Simulation summary

V3O7 (C2/c) | r2SCAN+U with independent particles and r2SCAN+U's gap, at long wavelengths | IPA birefringence Δn(0) in the static limit: 0.098 | long-wavelength refractive index (IPA): 2.47
ordered Cd0.5Zn0.5Te (I-42d) | r2SCAN+rVV10 with independent particles and HSE06's gap, at long wavelengths | IPA birefringence Δn(0) in the static limit: 0.019 | long-wavelength refractive index (IPA): 2.71
Cu2MgSiSe3S (Cm) | r2SCAN with independent particles and HSE06's gap, at long wavelengths | IPA birefringence Δn(0) in the static limit: 0.100 | long-wavelength refractive index (IPA): 2.54
YMoO3 (Pnma) | r2SCAN+U with independent particles and r2SCAN+U's gap, at long wavelengths | IPA birefringence Δn(0) in the static limit: 0.079 | long-wavelength refractive index (IPA): 2.23